DFT results

thermal Ru ALD on Ru(0001) with [Ru(tmm)(p-cymene)] as precursor and O2 as co-reactant, doses: 10 Pa for 2 s then 100 Pa for 10 s, with 5 s purges, cymene: p-cymene, tmm: trimethylenemethane by a mean-field microkinetic model on r2SCAN+rVV10//rev-vdW-DF2 (worse than guessing on published processes) (remark: this model missed its lab check; the model has no sink for the precursor's carbon, so any that stays limits growth; self-limited growth, with solid RuO2 favoured) → net per-cycle Ru growth at 300 °C 1.1 atoms/nm²